Computed values

| crystal | symmetry | case | theory | surface energy [J/m^2] |
|---|---|---|---|---|
| (0001)-oriented InNbO3 surface | R-3 | - | r2SCAN+rVV10 | 0.15 |
| (1 1 0)-oriented Y5Ni10Al2 surface | Imm2 | no spin | DFT (r2SCAN) | 1.63 |